Computed values

With HSE06, we obtain for Ga on Ti's site next to interstitial H in rutile TiO2 (P42/mnm) (charge -1, spin 1/2, about C1 symmetry, nucleus: H with 1 O at 0.98 Å, part of the defect, 5.62 Å from the atom with the most spin) an isotropic ¹H hyperfine coupling a of 0.00 MHz, an axial ¹H hyperfine coupling b (A∥ = a + 2b) of 0.37 MHz and a net spin on the atom (in its Voronoi cell) of 0.000 electrons. With DD-PBE0 on HSE06 geometries, we obtain for the Zn_{Ga}–H_{i} pair in zinc-blende GaP (charge -1, spin 1/2, about Cs symmetry, nucleus: H with 1 P at 1.51 Å, part of the defect, 4.08 Å from the atom with the most spin) (remark: this charge is never the stable one) an isotropic ¹H hyperfine coupling a of 377 MHz, an axial ¹H hyperfine coupling b (A∥ = a + 2b) of 0.86 MHz and a net spin on the atom (in its Voronoi cell) of 0.195 electrons. Calculations on the v_{N}–H_{i} pair in cubic BN (F-43m) (charge +1, spin 1/2, about C3v symmetry, nucleus: H with 1 B at 1.22 Å, part of the defect and with the most spin) with DD-PBE0 on HSE06 geometries yield an isotropic ¹H hyperfine coupling a of 130 MHz, an axial ¹H hyperfine coupling b (A∥ = a + 2b) of 28.3 MHz and a net spin on the atom (in its Voronoi cell) of 0.165 electrons. Calculations on the Ge_{Al}–H_{i} pair in wurtzite AlN (P63mc) (charge -1, spin 1/2, about Cs symmetry, nucleus: H with 1 Ge at 1.66 Å and 2 Al at 1.85 Å, part of the defect, 1.66 Å from the atom with the most spin) with HSE06 (remark: this charge is never the stable one) yield an isotropic ¹H hyperfine coupling a of 1.91 MHz, an axial ¹H hyperfine coupling b (A∥ = a + 2b) of 2.55 MHz, a net spin on the atom (in its Voronoi cell) of 0.006 electrons and a net s spin on the atom (in its PAW sphere) of 0.001 electrons. With DD-PBE0 on HSE06 geometries, we obtain for C on O's site next to interstitial H in HfO2 (Pca21) (charge 0, spin 1/2, on the O site with 3 Hf at a mean 2.10 Å, about C1 symmetry, nucleus: H with 1 C at 1.10 Å and 3 Hf at 2.41 to 2.55 Å, part of the defect, 1.1 Å from the atom with the most spin) (remark: this charge is never the stable one; the electron may be partly the host's own) an isotropic ¹H hyperfine coupling a of -17.9 MHz, an axial ¹H hyperfine coupling b (A∥ = a + 2b) of -15.8 MHz and a net spin on the atom (in its Voronoi cell) of 0.059 electrons.